Task: estimate the DFT-PBEsol result for Sc2InAl2N5 (space group I4/mmm, no. 139) (under uniaxial strain of +1% in the [001] direction) (remark: doubtful).
Answer: harmonic average of the effective mass of holes over crystal directions 0.321 m₀

Q: What does DFT-PBE give for an ultrathin sheet of H4MgCdO4 (remark: doubtful)?
A: The harmonic average of the effective mass of holes over crystal directions is 1.180 m₀.

Q: What does DFT-PBEsol give for W3MoS4Se4 (space group P3m1, no. 156)?
A: The harmonic average of the effective mass of holes over crystal directions is 0.759 m₀.

Q: What does DFT-PBEsol give for MgZnO2 (space group R3m, no. 160) ((10-10)-plane biaxial strain: -1.5%) (remark: doubtful)?
A: The harmonic average of the effective mass of holes over crystal directions is 0.711 m₀.

Task: estimate the DFT-PBE result for B3NP2 (space group P3m1, no. 156).
Answer: harmonic average of the effective mass of holes over crystal directions 0.356 m₀, modulus of rigidity (Hill average) 144.6 GPa, modulus of elasticity (Hill average) 346.0 GPa, c11 368.6 GPa and c12 121.3 GPa

Task: estimate the DFT-PBEsol result for Ag2TaNbO6 (space group R3, no. 146) ((0001)-plane biaxial strain: +1%).
Answer: harmonic average of the effective mass of holes over crystal directions 1.849 m₀, strain energy Es 1.564 meV/atom and half-trace of the in-plane stress tensor (compression negative) 2.296 GPa

Task: estimate the vdW-DF-cx result for Pb2TiSnO6 (space group P4/mmm) (remark: doubtful).
Answer: harmonic average of the effective mass of holes over crystal directions 1.436 m₀

Q: What does WC give for CsInO2 (space group P63/mmc)?
A: The harmonic average of the effective mass of holes over crystal directions is 0.840 m₀.

Q: What does SCAN give for Al3InN4 (space group Pm-3m, no. 221) (under uniaxial strain of -3% in the [110] direction) (remark: doubtful)?
A: The harmonic average of the effective mass of holes over crystal directions is 0.412 m₀.

Task: estimate the DFT-PBEsol result for Pb2ZrTiO6 (space group P4/mmm, no. 123).
Answer: harmonic average of the effective mass of holes over crystal directions 0.432 m₀

Q: What does DFT-r2SCAN give for PbTi2GeO6 (space group P4mm, no. 99)?
A: The harmonic average of the effective mass of holes over crystal directions is 0.712 m₀.

Task: estimate the optB88-vdW result for Ge2SiN4 (space group Cc, no. 9) (shear strain of +1.12% between the [010] and [001] directions) (remark: doubtful).
Answer: harmonic average of the effective mass of holes over crystal directions 1.340 m₀